DFT results

NdRh3Si2(110) surface (Imma, orthorhombic), terminated by a half-occupied layer of Rh over Si by r²SCAN => outer atoms move out from slab middle (Rh) -0.30 Å
AsLa3O3(10-2) surface (C2/m, monoclinic), terminated by LaO3 over La by r²SCAN => outer atoms move out from slab middle (La) -0.24 Å
YPtIn (P-62m), (10-10) surface, ending in Y over Pt by r²SCAN => outer atoms move out from slab middle (Y) -0.25 Å
orthorhombic BW(111) surface, terminated by B over W by r²SCAN => outer atoms move out from slab middle (B) -0.02 Å
Pt2SnTb(10-13) surface (P63/mmc, hexagonal), terminated by a half-occupied layer of Sn over TbPt2 by r²SCAN => outer atoms move out from slab middle (Sn) -0.17 Å
F6MnSr(10-10) surface (R-3m, rhombohedral), terminated by F over 2 F and SrMn by r²SCAN+U => outer atoms move out from slab middle (F) -0.04 Å
Al8Si(100) surface (I4/mmm, tetragonal), terminated by a half-occupied layer of Al2Si over 3 Al by r²SCAN => outer atoms move out from slab middle (Al) -0.15 Å, outer atoms move out from slab middle (Si) -0.23 Å
Pt2S3(0001) surface (R-3m, rhombohedral), terminated by S over Pt, S and S by r²SCAN+rVV10 => outer atoms move out from slab middle (S) 0.04 Å
HfN2Sc(100) surface (P4/mmm, tetragonal), terminated by a half-occupied layer of HfN over ScN by r²SCAN => outer atoms move out from slab middle (Hf) -0.24 Å, outer atoms move out from slab middle (N) -0.09 Å
NdP(111) surface (Fm-3m, cubic), terminated by a half-occupied layer of P over Nd by r²SCAN => outer atoms move out from slab middle (P) -0.27 Å
NbRhSb (F-43m), (100) surface, ending in half a plane of Rh over NbSb by r²SCAN => outer atoms move out from slab middle (Rh) -0.50 Å
Mg2GeS4 (Pnma), (201) surface, ending in S (out of 3 S) over half a plane of Mg, MgS, 2 S (out of 3 S) and Ge by r²SCAN => outer atoms move out from slab middle (S) 0.09 Å
C14 Laves phase BaMg2(0001) surface, terminated by a half-occupied layer of Mg over Ba by r²SCAN => outer atoms move out from slab middle (Mg) -0.37 Å
BaLa2Ta2N6 (I4/mmm), (101) surface, ending in half a plane of Ba over N by r²SCAN => outer atoms move out from slab middle (Ba) -0.04 Å
BiLa3O6(21-34) surface (R-3, rhombohedral), terminated by LaO2 over La by r²SCAN => outer atoms move out from slab middle (La) -0.16 Å
Au2Ca2Pb(100) surface (P4/mbm, tetragonal), terminated by a half-occupied layer of Pb over Au by r²SCAN => outer atoms move out from slab middle (Pb) -0.20 Å
Pr5Ni6In11 (Cmmm), (110) surface, ending in half a plane of In over Pr and Ni by r²SCAN => outer atoms move out from slab middle (In) 0.02 Å
GePZr4(001) surface (P4/mcc, tetragonal), terminated by a half-occupied layer of GeP over 4 Zr by r²SCAN => outer atoms move out from slab middle (Ge) -0.10 Å, outer atoms move out from slab middle (P) -0.34 Å
Sc6Zr2O (C2/m), (001) surface, ending in half a plane of O over 2 Sc by r²SCAN => outer atoms move out from slab middle (O) -0.30 Å
F13KSb4(100) surface (I-4, tetragonal), terminated by F over Sb, F, F, F, F and F by r²SCAN => outer atoms move out from slab middle (F) 0.04 Å
Y5MgCu4 (P4/mmm), (101) surface, ending in half a plane of YMg over Y by r²SCAN => outer atoms move out from slab middle (Y) -0.17 Å, outer atoms move out from slab middle (Mg) -0.15 Å
Ba3OS2(10-11) surface (P-3m1, trigonal), terminated by a half-occupied layer of Ba over S, Ba and O by r²SCAN+rVV10 => outer atoms move out from slab middle (Ba) 0.27 Å
Ca2CrNbO6(10-1) surface (P21/c, monoclinic), terminated by 2 O over O by r²SCAN+U => outer atoms move out from slab middle (O) -0.22 Å
H3NaO6Se2(10-1) surface (P21/c, monoclinic), terminated by H (out of HO) over O, O (out of HO), O, NaHSe2, O and HO by r²SCAN => outer atoms move out from slab middle (H) -0.51 Å